Simulation summary

Calculations on a suspended 7-cation-layer-thick membrane cut parallel to the (100) plane of polar orthorhombic HfO2 (Pmn2_1) (indexed on a 3.4 × 5.1 × 3.8 Å cell, bare) with r2SCAN+rVV10 (remark: not checked against measurements; it may have no barrier to the lower form; only metastable) yield a mean cation Bader charge in cation layer 1 (counted from the surface, mean of both faces) of 2.57 e, a mean cation Bader charge in cation layer 2 (counted from the surface, mean of both faces) of 2.66 e, a mean cation Bader charge in cation layer 3 (counted from the surface, mean of both faces) of 2.65 e and a mean cation Bader charge in cation layer 4 (counted from the surface, mean of both faces) of 2.67 e.

Calculations on a t-Hf0.5Zr0.5O2 (110) slab in vacuum (P42/nmc, 6 cation layers) (indexed on a 3.6 × 3.6 × 5.2 Å cell, Hf and Zr in alternate planes, with 1 HCl taken up on each face per 26 Å² cell) with r2SCAN+rVV10 (remark: not checked against measurements; it may have no barrier to the lower form; only metastable) yield a mean cation Bader charge in cation layer 1 (counted from the surface, mean of both faces) of 2.61 e, a mean cation Bader charge in cation layer 2 (counted from the surface, mean of both faces) of 2.66 e and a mean cation Bader charge in cation layer 3 (counted from the surface, mean of both faces) of 2.68 e.

Calculations on a free-standing (111) film of 5 cation layers cut from cubic (Fm-3m) ZrO2 (with 2 H2O taken up on each face per 45 Å² cell) with r2SCAN+rVV10 (remark: not checked against measurements; the film left that phase as it relaxed, and what it became depends on the search; sensitive to the arrangement of H) yield a mean cation Bader charge in cation layer 1 (counted from the face with the higher vacuum level) of 2.67 e, a mean cation Bader charge in cation layer 2 (counted from the face with the higher vacuum level) of 2.68 e, a mean cation Bader charge in cation layer 3 (counted from the face with the higher vacuum level) of 2.69 e, a mean cation Bader charge in cation layer 4 (counted from the face with the higher vacuum level) of 2.69 e and a mean cation Bader charge in cation layer 5 (counted from the face with the higher vacuum level) of 2.67 e.